gas-phase dissociation Hdmamp → CH3C(CH2)(CH3)OH + NMe2, parent molecule: 1-dimethylamino-2-methyl-2-propanol
functional: CCSD(T)//ωB97X-D3(BJ)
remark: not checked against measurements
bond cleavage energy at 0 K: 3.41 eV

amorphous In-Ga-Zn oxide (In:Ga:Zn = 1:1:2), O atom (bonded to 1 In and 2 Ga; 3.03 Å from the defect) at an O vacancy holding one H (charge +1; as H on metal; the missing O was bonded to 2 Ga and 1 Zn; nearest metals Ga at 1.7 Å, Zn at 2.1 Å, Ga at 2.4 Å, Zn at 3.5 Å and Zn at 3.6 Å)
functional: r²SCAN
remark: such values missed their lab check; a learned potential made the glass
¹⁷O quadrupolar coupling constant C_Q: 5.13 MHz
quadrupolar asymmetry: 0.33

reconstructed fluorinated wurtzite ZnO(10-10) surface bearing F, after adsorption of 0.7 HF molecules per nm², cell area 1.34 nm²
functional: HSE06//r2SCAN+rVV10
remark: a rebuilt layer, which a real surface needn't reach
vacuum-level shift ΔE_vac from the unmodified surface, with the slab-interior potential as reference: -0.03 eV

ZrB2 (P6/mmm), interstitial manganese (Mn_{i}) diffusion
functional: optB86b-vdW on r2SCAN geometries
remark: not checked against measurements; may not be converged with the cell's size
formation energy of the highest transition state for Mn migration, referenced to bulk Mn: 9.00 eV

short-circuited Pt/PbTiO3/Pt heterostructure (tetragonal P4mm film, all layers (001)-oriented), 17 cation layers with PbO termination, fcc Pt coherently strained to the film in-plane, ideal abrupt interfaces, single domain, full Ba substitution of the outermost cation plane at the top interface, polarization directed toward the bottom interface
functional: TASK on r2SCAN+rVV10 geometries
remark: the same calculation in HSE06 missed its lab check
electron injection barrier at the electrode from which the polarization points away: 1.88 eV
Φn (P pointing toward the interface): 1.14 eV
p-type Schottky barrier with polarisation pointing away from the interface: 0.66 eV
p-type SBH (polarization into the interface): 1.40 eV

ordered Hf0.5Zr0.5O2 (Pc), complex of a tungsten substitutional on hafnium and an oxygen-site vacancy, polar orthorhombic phase, Hf and Zr in alternate (001) planes, charge -2, on the O site with 2 Zr at 2.04 to 2.16 Å and 1 Hf at 2.13 Å, atom: Zr with 6 O at 2.19 to 2.50 Å and 1 W at 2.70 Å, 1.8 Å from the defect
functional: r2SCAN ΔSCF
remark: such values missed their lab check, which had only other elements
initial-state component of the zirconium 3d XPS chemical shift, referenced to the defect-free host: -1.27 eV

reaction of HF with In(OH)2(H2O)–AsH2 (model compound for InAs) that cleaves the In–As linkage in aqueous solution, 6 additional explicit water molecules, 1 M etchant, pathway in which the metal first binds the incoming group
functional: LC-ωPBE-D3(BJ)/SMD//B3LYP-D4
remark: this method missed its lab check; includes the metal's uptake of water; the metal may hold too few waters
free energy of the pre-reaction complex with respect to the isolated reactants at 25 °C: -34.8 kJ/mol
free energy ΔG at 25 °C of the first activated complex, for transfer of H, taking the separated reactants as zero: 37.6 kJ/mol
Gibbs free energy of Int-1 referenced to reactants at infinite separation, bond whole, no new group besides water on the metal, T = 25 °C: 4.3 kJ/mol
ΔG of TS2 vs. separated reactants (In–F formation, 25 °C): 16.8 kJ/mol
Gibbs free energy change at 25 °C from the separated reactants to the second intermediate, with the bond intact and a new non-water ligand on the metal center: -8.9 kJ/mol
ΔG(TS3, In–As cleavage) vs. separated reactants at 25 °C: 8.8 kJ/mol

fifth transition state in the aqueous cleavage of the Si-O bond of SiF3-OAl(OH)3⁻ (a cluster model of a silicate of Al) by OH⁻, 3 further explicit waters, etchant at 1 mol/L, associative path; at this point: H transfer
functional: ωB97M-V/SMD//B3LYP-D4
remark: continuum solvation is poor at so high a charge
Wiberg bond index (WBI) for the Si-O bond to the departing group: 0.48
IAO atomic charge at the Si centre: 1.93 e
IAO charge on the leaving O: -0.86 e

a-InGaZnO4 (cooling rate 3 K/ps), Zn atom (neighbours O at 2.00, 2.00, 2.19 and 2.28 Å; H at 1.59 Å; nearest metal Zn at 2.96 Å; 1.59 Å from the defect) at interstitial H (charge -1; as H on metal; nearest metals Zn at 1.6 Å, Ga at 1.7 Å, Zn at 3.0 Å, Ga at 3.2 Å and In at 3.3 Å)
functional: LAK ΔSCF on r2SCAN geometries
remark: not checked against measurements; a learned potential made the glass; usually not the lowest form at this charge; without the cell's charged background, about 0.2 eV higher per unit of positive charge
core-electron binding energy shift ΔCEBE of Zn 2p from the Zn mean in the defect-free film: 0.37 eV

the gas-phase protolysis Pt(CH3)3Cp + HCl → Pt(CH3)2CpCl + CH4
functional: transition-state theory with Eckart tunneling on r2SCAN-D4//ωB97X-D3(BJ)
remark: the same calculation in ωB97M-V missed its lab check on rates
log10 k_HPL at 300 °C (k in cm³/molecule/s): -24.1

a regular Ga-O bond near the interface of Al2SiO5 on GaN(0001), 0.1 Å into the amorphous Al2SiO5 from interface 1, the Ga face, (0001), of GaN against Al2SiO5, total charge 0, reaction: Ga-O + H2 → Ga-H + H-O
functional: r²SCAN
remark: one path at one site in one model; the products have a lower arrangement; not checked against measurements
EFS relative to neutral site + H2(g): 1.85 eV

(0001)-oriented wurtzite Al0.67Sc0.33N between shorted (110)-oriented molybdenum electrodes, 8 cation planes thick, ordered alloy with zigzag chains of the rarer cation, bcc Mo strained to fit the film, single domain, with In in place of all the outermost cations at its top interface, polarized toward the top interface
functional: RPBE on r2SCAN+rVV10 geometries
remark: not checked against measurements; an interface reacted
Δ(E_CBM − EF) at the top interface relative to the stoichiometric termination: -0.32 eV

SiH3 adsorbed on Si-terminated TaSi2(10-12) precovered with 6.5 I per nm², 1.53 nm² cell
functional: rev-vdW-DF2
remark: the surface itself rearranges; the layer rearranges into a higher form than its reference, and a lower one may exist; an adsorbed state may be short-lived; the search may have missed a lower arrangement of the layer
shortest bond from adsorbate Si to surface Si: 2.50 angstrom
shortest interfacial Si–Ta bond, adsorbate Si to surface Ta: 2.59 angstrom
shortest interfacial H–Ta bond, adsorbate H to surface Ta: 1.87 angstrom
length of the longest Si-H bond within the adsorbed species: 1.79 angstrom

the reaction Al(C2H5)2(dmap)* → Al(C2H5)(dmap)* + C2H5* on Al/Cu-terminated θ-CuAl2(101), dmap: 1-dimethylamino-2-propoxide
functional: RPBE//rev-vdW-DF2
remark: this method puts whole depositions too far uphill
surface reaction energy ΔE, each adsorbate in its own cell: -0.60 eV

amorphous InZnO_x (In/Zn = 1/2), Zn atom (bonded to 4 O; 2.50 Å from the defect) at interstitial H (charge -1; as a hydroxyl; nearest metals Zn at 2.4 Å, Zn at 2.5 Å, Zn at 2.5 Å, Zn at 2.5 Å and In at 3.1 Å)
functional: r²SCAN
remark: such values missed their lab check; a learned potential made the glass; it may ionize in a larger cell; metals trap two of the electrons, and in HSE06 such forms are almost never as stable as charge +1; includes a lasting rearrangement of the glass
C_Q(⁶⁷Zn): 20.8 MHz
quadrupolar asymmetry: 0.38

non-crystalline In–Ga–Zn oxide with [In]:[Ga]:[Zn] = 1:1:4, In atom (bonded to 4 O; 3.51 Å from the defect) at an O vacancy (charge 0; the missing O was bonded to 1 In, 1 Ga and 2 Zn; nearest metals Ga at 1.6 Å, Zn at 1.7 Å, In at 2.1 Å, Zn at 2.6 Å and Ga at 3.3 Å)
functional: LAK on r2SCAN geometries
remark: such values missed their lab check, which had only other elements; a learned potential made the glass
C_Q(¹¹⁵In): -186 MHz